Calculated properties

* Br1 O1 V1, two-dimensional (2D) nanosheet, ε$_{biax}$ = +4% in plane: DFT (PBEsol) DOS within ~0.2 eV of E$_{F}$ 0.800 states/eV per atom, spin polarisation of the electronic states near the Fermi level 97.75 %, largest local spin magnetic moment μ$_{spin}$ 1.533 μB, E$_{strain}$ 33.61 meV per atom, mean in-plane stress (σ$_{xx}$ + σ$_{yy}$)/2 (negative in compression) 5.955 N/m
* WSSe, sheet: HSE06@PBE theoretical energy band gap 2.22 eV